ωB97X-D3(BJ) gives the activated complex through which InF3 and SiCl(CH3)3 exchange ligands in the gas phase to form InClF2 and SiF(CH3)3 (along the singlet reaction coordinate) an In-F distance (breaking bond) of 2.05 Å, an In-F Mayer bond order (breaking bond) of 0.45, a Si-Cl distance (breaking bond) of 2.47 Å, a Si-Cl Mayer bond order (breaking bond) of 0.53, an incipient In–Cl bond distance of 2.40 Å and a Mayer bond index for the forming In-Cl bond of 0.61.
PBE0-D3(BJ)/SMD//B3LYP-D4 predicts that the aqueous reaction HF + C6H10O3Si2 (SMILES O[Si](O)(O[SiH3])c1ccccc1) → SiH3(OH) + C6H7FO2Si (SMILES O[Si](O)(F)c1ccccc1) (undissociated solutes at 1 mol L⁻¹ in pure water, no explicit solvent molecules) (remark: checked against only a few measurements; the continuum hydrates HF too weakly) has a ΔG at 25 °C of -26.8 kJ/mol.
DD-PBE0 on HSE06 geometries gives an Au substitutional on Zr in monoclinic zirconium oxide [P2<sub>1</sub>/c, monoclinic] (charge -2, spin 1/2, about C1 symmetry, nucleus: O with 1 Au at 2.09 Å and 3 Zr at 2.09 to 2.24 Å, 2.09 Å from the atom with the most spin) an isotropic ¹⁷O HFCC of -48.5 MHz, an axial component of the ¹⁷O hyperfine tensor, (A∥ − A<sub>iso</sub>)/2 of -12.7 MHz, a ¹⁷O quadrupolar coupling constant C<sub>Q</sub> of -2.87 MHz and a Voronoi spin population of the atom of 0.076 electrons.
PBEsol ΔSCF on r²SCAN+rVV10 geometries gives an N atom (in C8H21N2Si; bonded to H, C and Si, and to Mo of the surface; one of 2 alike) of reacted SiH2(NHtBu)2 (split into C8H21N2Si (on Mo) and H (on Mo)) on clean Mo(110) surface (surface coverage 0.65 nm⁻²) (remark: its lab check passed, but had no case like this; other products may be lower) a BE(N 1s) relative to the Fermi edge with single-line experimental calibration of 398.70 eV.
transition-state theory on r²SCAN+rVV10 gives the reaction O-GeH3* + H2O → O-GeH2(OH)* + H2 (co-reactant's ligand exchange; following O-H* + Ge2H6 → O-GeH3* + GeH4; the grafted Ge is bonded to one O of the surface; GeH3 = germyl) on α-cristobalite SiO2(101) with 4.9 single silanols per nm² (1.63 nm² cell) (remark: this method missed its lab check on barriers) a log10 of the first-order rate constant in s⁻¹ for barrier crossing from the adsorbed state at 300 °C of -3.6 and a log10 of the first-order rate constant in s⁻¹ for barrier crossing from the adsorbed state at 400 °C of -1.6.
ωB97M-V//PBE0-D3(BJ) predicts that the gas-phase reaction TiEt4 → TiHEt3 + C2H4 (remark: not checked against measurements) has a reaction Gibbs free energy at 700 K and 1 bar of 28 kJ/mol.
r²SCAN+rVV10 gives a zero-bias (short-circuit) capacitor with Ir(110) contacts on both faces of a P42/nmc HfO<sub>2</sub>(100) layer (8 cation monolayers, lattice of the polar phase, pc indices, fourfold axis in the plane, pointing along the polar phase's long axis, fcc Ir pseudomorphically strained to the film, abrupt interfaces, one domain) (remark: not checked against measurements) a lowest eigenvalue of the in-plane strain tensor of the electrode matched to the film (tension positive) of -4.0 % and a major principal strain imposed on the electrode to fit the film (positive in tension) of -2.3 %.
HSE06-D3(BJ)//r²SCAN+rVV10 gives the reaction F* + H* → HF(g) (recombinative desorption) at the two atoms of one dimer (Ge-F and Sn-H) on otherwise Cl-covered Ge(001)-2×1 (2.56 nm² cell) (remark: not checked against measurements) a ΔE<sub>rxn</sub> (separated products) of 1.00 eV, a ΔE(ads. products), pre-desorption reaction energy of 0.48 eV and a desorption energy of the gaseous product of 0.52 eV.
RPBE predicts that P segregant at the Ti-terminated Cu(111)/TiN(111) coincidence interface (interfacial solute density of one atom per 0.66 nm², 4:3 surface cells in coincidence at 30°, TiN side strained by -2.4% and -2.4%) (remark: not checked against measurements; an idealized interface, with no sites tried inside the TiN) has a solute binding energy at the most stable site relative to a substitutional site in bulk Cu, negative if bound of -0.86 eV.
DD-r²SCAN predicts that a substitutional Sb dopant next to C at an interstitial site in diamond cubic elemental silicon (lowest-energy configuration for each charge state) has a (0/-) level relative to the valence band maximum of 1.03 eV, a pressure coefficient of the energy separation from the VBM up to the (0/-1) level of -14 meV/GPa and a ∂(E<sub>CBM</sub> − ε(0/-1))/∂P of -3 meV/GPa.
rev-vdW-DF2//r²SCAN+rVV10 predicts that the reaction HCl(g) → HCl(surface, split or whole) on HCl/Cu<sub>2</sub>O(111) (2.4 molecules nm⁻² adsorbed on the clean surface) (1.24 nm² supercell) (remark: not checked against measurements; a rebuilt layer, which a real surface needn't reach) has a mean ΔE<sub>rxn</sub> from zero up to this coverage of -1.84 eV and an avg. reaction energy, initial coverage 0.8 nm⁻², final coverage as stated of -1.70 eV.
r²SCAN predicts that calcium and titanium co-doped AlN, hexagonal BN-like polymorph with planarity enforced, 16.7% and 16.7% of cation sites respectively (-2% biaxial strain relative to the wurtzite phase's (0001) plane, one Al<sub>32</sub>Ca<sub>8</sub>Ti<sub>8</sub>N<sub>48</sub> SQS cell) (remark: not checked against measurements) has an a lattice parameter of 3.189 Å and a cell length c of 4.701 Å.